Formula  Symmetry  System  Theory  Remark  Result
Li2W2O7  P-1  -  HSE06 hybrid DFT  -  largest eigenvalue of the κ_l tensor at 300 K (HSE06 + BTE) 5.98 W m-1 K-1
ordered Cd0.2Zn0.8Se0.8S0.2  Imm2, orthorhombic  -  HSE06 hybrid DFT  -  largest eigenvalue of the κ_l tensor at 300 K (HSE06 + BTE) 11.63 W m-1 K-1
LaWN3  R3c  temperature: 300  HSE06 hybrid DFT  -  largest eigenvalue of the κ_l tensor at 300 K (HSE06 + BTE) 7.72 W m-1 K-1; average isotopically pure lattice thermal conductivity at 300 K (BTE, HSE06) 7.38 W m-1 K-1; relative weight of the four-phonon channel in the scattering of phonons that carry heat, from HSE06-based Boltzmann transport at 300 K 5.6 %; HSE06 BTE mean free path Λ_50 at 50% thermal conductivity accumulation at 300 K 15.9 nm; κ_lat (a axis, 300 K, HSE06 BTE) 7.72 W m-1 K-1; b-axis lattice thermal conductivity at 300 K (HSE06, phonon BTE) 7.72 W m-1 K-1
SrSnGeO5  C2/c  temperature: 300  HSE06 hybrid DFT  -  largest eigenvalue of the κ_l tensor at 300 K (HSE06 + BTE) 5.53 W m-1 K-1; average isotopically pure lattice thermal conductivity at 300 K (BTE, HSE06) 4.19 W m-1 K-1; relative weight of the four-phonon channel in the scattering of phonons that carry heat, from HSE06-based Boltzmann transport at 300 K 12.8 %; HSE06 BTE mean free path Λ_50 at 50% thermal conductivity accumulation at 300 K 17.6 nm; κ_lat (a axis, 300 K, HSE06 BTE) 4.30 W m-1 K-1; b-axis lattice thermal conductivity at 300 K (HSE06, phonon BTE) 3.73 W m-1 K-1
chromatite (calcium chromate)  -  temperature: 300  HSE06 hybrid DFT  -  largest eigenvalue of the κ_l tensor at 300 K (HSE06 + BTE) 6.03 W m-1 K-1; average isotopically pure lattice thermal conductivity at 300 K (BTE, HSE06) 4.71 W m-1 K-1; relative weight of the four-phonon channel in the scattering of phonons that carry heat, from HSE06-based Boltzmann transport at 300 K 14.8 %; HSE06 BTE mean free path Λ_50 at 50% thermal conductivity accumulation at 300 K 15.2 nm; κ_lat (a axis, 300 K, HSE06 BTE) 4.01 W m-1 K-1; b-axis lattice thermal conductivity at 300 K (HSE06, phonon BTE) 4.01 W m-1 K-1
WTe3O12  P-1  temperature: 300  HSE06 hybrid DFT  -  largest eigenvalue of the κ_l tensor at 300 K (HSE06 + BTE) 34.87 W m-1 K-1; average isotopically pure lattice thermal conductivity at 300 K (BTE, HSE06) 30.53 W m-1 K-1; relative weight of the four-phonon channel in the scattering of phonons that carry heat, from HSE06-based Boltzmann transport at 300 K 3.0 %; HSE06 BTE mean free path Λ_50 at 50% thermal conductivity accumulation at 300 K 57.6 nm; κ_lat (a axis, 300 K, HSE06 BTE) 28.81 W m-1 K-1; b-axis lattice thermal conductivity at 300 K (HSE06, phonon BTE) 33.48 W m-1 K-1
CuGa3As2Te2  P-4m2, tetragonal  temperature: 300  HSE06 hybrid DFT  -  largest eigenvalue of the κ_l tensor at 300 K (HSE06 + BTE) 13.81 W m-1 K-1; average isotopically pure lattice thermal conductivity at 300 K (BTE, HSE06) 11.92 W m-1 K-1; relative weight of the four-phonon channel in the scattering of phonons that carry heat, from HSE06-based Boltzmann transport at 300 K 13.0 %; HSE06 BTE mean free path Λ_50 at 50% thermal conductivity accumulation at 300 K 89.3 nm; κ_lat (a axis, 300 K, HSE06 BTE) 13.81 W m-1 K-1; b-axis lattice thermal conductivity at 300 K (HSE06, phonon BTE) 13.81 W m-1 K-1
Sc2HfO5  Cmc2_1, orthorhombic  -  HSE06 hybrid DFT  -  largest eigenvalue of the κ_l tensor at 300 K (HSE06 + BTE) 14.23 W m-1 K-1; increase in lattice thermal conductivity on isotopic purification at 300 K (HSE06) 0.24 %
KTbTe4  P4/nbm, tetragonal  -  HSE06 hybrid DFT  -  largest eigenvalue of the κ_l tensor at 300 K (HSE06 + BTE) 1.65 W m-1 K-1
Ba3Lu4O9  R3, rhombohedral  -  HSE06 hybrid DFT  -  largest eigenvalue of the κ_l tensor at 300 K (HSE06 + BTE) 1.64 W m-1 K-1
ordered Cd0.25Zn0.75S  P3m1, trigonal  -  HSE06 hybrid DFT  -  largest eigenvalue of the κ_l tensor at 300 K (HSE06 + BTE) 14.38 W m-1 K-1
ZnGaAsS  R3m, rhombohedral  -  HSE06 hybrid DFT  -  largest eigenvalue of the κ_l tensor at 300 K (HSE06 + BTE) 20.16 W m-1 K-1
Zn2InSbN4  Pmn2_1, orthorhombic  -  HSE06 hybrid DFT  -  largest eigenvalue of the κ_l tensor at 300 K (HSE06 + BTE) 43.75 W m-1 K-1
BaNb2O6  Pbam  -  HSE06 hybrid DFT  -  largest eigenvalue of the κ_l tensor at 300 K (HSE06 + BTE) 6.32 W m-1 K-1
indium oxyfluoride (InOF)  Fddd, orthorhombic  temperature: 300  HSE06 hybrid DFT  -  largest eigenvalue of the κ_l tensor at 300 K (HSE06 + BTE) 4.07 W m-1 K-1; average isotopically pure lattice thermal conductivity at 300 K (BTE, HSE06) 3.45 W m-1 K-1; relative weight of the four-phonon channel in the scattering of phonons that carry heat, from HSE06-based Boltzmann transport at 300 K 21.0 %; HSE06 BTE mean free path Λ_50 at 50% thermal conductivity accumulation at 300 K 4.9 nm; κ_lat (a axis, 300 K, HSE06 BTE) 3.30 W m-1 K-1; b-axis lattice thermal conductivity at 300 K (HSE06, phonon BTE) 4.07 W m-1 K-1
RaZnOS  Cmcm, orthorhombic  -  HSE06 hybrid DFT  -  largest eigenvalue of the κ_l tensor at 300 K (HSE06 + BTE) 3.64 W m-1 K-1
chalcopyrite MgSiAs2  I-42d  -  HSE06 hybrid DFT  -  largest eigenvalue of the κ_l tensor at 300 K (HSE06 + BTE) 19.98 W m-1 K-1; increase in lattice thermal conductivity on isotopic purification at 300 K (HSE06) 1.17 %
SrPt3O6  Cmmm, orthorhombic  temperature: 300  HSE06 hybrid DFT  -  largest eigenvalue of the κ_l tensor at 300 K (HSE06 + BTE) 58.59 W m-1 K-1; average isotopically pure lattice thermal conductivity at 300 K (BTE, HSE06) 51.20 W m-1 K-1; relative weight of the four-phonon channel in the scattering of phonons that carry heat, from HSE06-based Boltzmann transport at 300 K 5.9 %; HSE06 BTE mean free path Λ_50 at 50% thermal conductivity accumulation at 300 K 216.3 nm; κ_lat (a axis, 300 K, HSE06 BTE) 47.21 W m-1 K-1; b-axis lattice thermal conductivity at 300 K (HSE06, phonon BTE) 45.61 W m-1 K-1
Cu3Ga3SiSe8  P-4, tetragonal  temperature: 300  HSE06 hybrid DFT  -  largest eigenvalue of the κ_l tensor at 300 K (HSE06 + BTE) 5.88 W m-1 K-1; average isotopically pure lattice thermal conductivity at 300 K (BTE, HSE06) 5.24 W m-1 K-1; relative weight of the four-phonon channel in the scattering of phonons that carry heat, from HSE06-based Boltzmann transport at 300 K 10.0 %; HSE06 BTE mean free path Λ_50 at 50% thermal conductivity accumulation at 300 K 164.9 nm; κ_lat (a axis, 300 K, HSE06 BTE) 4.86 W m-1 K-1; b-axis lattice thermal conductivity at 300 K (HSE06, phonon BTE) 4.86 W m-1 K-1
inverse spinel zinc orthostannate  Imma, orthorhombic  -  HSE06 hybrid DFT  -  largest eigenvalue of the κ_l tensor at 300 K (HSE06 + BTE) 14.43 W m-1 K-1; increase in lattice thermal conductivity on isotopic purification at 300 K (HSE06) 1.73 %
CdAl4As4Se  R3m, rhombohedral  -  HSE06 hybrid DFT  -  largest eigenvalue of the κ_l tensor at 300 K (HSE06 + BTE) 21.46 W m-1 K-1
Mg2Si5N8  Cc, monoclinic  -  HSE06 hybrid DFT  -  largest eigenvalue of the κ_l tensor at 300 K (HSE06 + BTE) 13.75 W m-1 K-1
Ba2InTaO6  Fm-3m  -  HSE06 hybrid DFT  -  largest eigenvalue of the κ_l tensor at 300 K (HSE06 + BTE) 5.56 W m-1 K-1
Ca3AlN3  P63/m  -  HSE06 hybrid DFT  -  largest eigenvalue of the κ_l tensor at 300 K (HSE06 + BTE) 9.38 W m-1 K-1
Sr4ZrO6  R-3c  -  HSE06 hybrid DFT  -  largest eigenvalue of the κ_l tensor at 300 K (HSE06 + BTE) 3.61 W m-1 K-1
ScInO3  P63cm  temperature: 300  HSE06 hybrid DFT  -  largest eigenvalue of the κ_l tensor at 300 K (HSE06 + BTE) 3.39 W m-1 K-1; average isotopically pure lattice thermal conductivity at 300 K (BTE, HSE06) 2.52 W m-1 K-1; relative weight of the four-phonon channel in the scattering of phonons that carry heat, from HSE06-based Boltzmann transport at 300 K 11.2 %; HSE06 BTE mean free path Λ_50 at 50% thermal conductivity accumulation at 300 K 17.1 nm; κ_lat (a axis, 300 K, HSE06 BTE) 2.07 W m-1 K-1; b-axis lattice thermal conductivity at 300 K (HSE06, phonon BTE) 2.07 W m-1 K-1
K2SnTe5  I4/mcm, tetragonal  temperature: 300  HSE06 hybrid DFT  -  largest eigenvalue of the κ_l tensor at 300 K (HSE06 + BTE) 0.88 W m-1 K-1; average isotopically pure lattice thermal conductivity at 300 K (BTE, HSE06) 0.50 W m-1 K-1; relative weight of the four-phonon channel in the scattering of phonons that carry heat, from HSE06-based Boltzmann transport at 300 K 16.0 %; HSE06 BTE mean free path Λ_50 at 50% thermal conductivity accumulation at 300 K 7.1 nm; κ_lat (a axis, 300 K, HSE06 BTE) 0.31 W m-1 K-1; b-axis lattice thermal conductivity at 300 K (HSE06, phonon BTE) 0.31 W m-1 K-1
Ba2CaUO6  P2_1/c, monoclinic  temperature: 300  HSE06 hybrid DFT  -  largest eigenvalue of the κ_l tensor at 300 K (HSE06 + BTE) 1.88 W m-1 K-1; average isotopically pure lattice thermal conductivity at 300 K (BTE, HSE06) 1.77 W m-1 K-1; relative weight of the four-phonon channel in the scattering of phonons that carry heat, from HSE06-based Boltzmann transport at 300 K 17.1 %; HSE06 BTE mean free path Λ_50 at 50% thermal conductivity accumulation at 300 K 15.4 nm; κ_lat (a axis, 300 K, HSE06 BTE) 1.85 W m-1 K-1; b-axis lattice thermal conductivity at 300 K (HSE06, phonon BTE) 1.80 W m-1 K-1
BiSb3O9  P2_1/m, monoclinic  -  HSE06 hybrid DFT  -  largest eigenvalue of the κ_l tensor at 300 K (HSE06 + BTE) 7.17 W m-1 K-1
AgCuHgGeTe4  I-4, tetragonal  temperature: 300  HSE06 hybrid DFT  -  largest eigenvalue of the κ_l tensor at 300 K (HSE06 + BTE) 1.54 W m-1 K-1; average isotopically pure lattice thermal conductivity at 300 K (BTE, HSE06) 1.53 W m-1 K-1; relative weight of the four-phonon channel in the scattering of phonons that carry heat, from HSE06-based Boltzmann transport at 300 K 20.0 %; HSE06 BTE mean free path Λ_50 at 50% thermal conductivity accumulation at 300 K 96.6 nm; κ_lat (a axis, 300 K, HSE06 BTE) 1.54 W m-1 K-1; b-axis lattice thermal conductivity at 300 K (HSE06, phonon BTE) 1.54 W m-1 K-1
SrMgFe(PO4)2  P-1, triclinic  temperature: 300  HSE06 hybrid DFT  without scattering by spins  largest eigenvalue of the κ_l tensor at 300 K (HSE06 + BTE) 1.26 W m-1 K-1; average isotopically pure lattice thermal conductivity at 300 K (BTE, HSE06) 1.12 W m-1 K-1; κ_lat (a axis, 300 K, HSE06 BTE) 1.21 W m-1 K-1; b-axis lattice thermal conductivity at 300 K (HSE06, phonon BTE) 1.21 W m-1 K-1; lattice thermal cond. κ_latt ∥ c (T = 300 K, HSE06, Boltzmann eq.) 0.95 W m-1 K-1
MgP2  Pna2_1, orthorhombic  -  HSE06 hybrid DFT  -  largest eigenvalue of the κ_l tensor at 300 K (HSE06 + BTE) 16.14 W m-1 K-1